Calculations on In2Ga3As4Sb (R3m) ((0001) in-plane biaxial strain of -1%) with r2SCAN yield a volume of 25.9 Å³/atom.

With HSE06, we obtain for InGe2Sb (I-42d) a volume of 29.2 Å³/atom.

With vdW-DF2, we obtain for LaLu3S8 (P1) a volume of 24.6 Å³/atom.

With SevenNet-0 (machine-learned potential), we obtain for ZrCrGe (I4/mmm) a volume of 16.3 Å³/atom.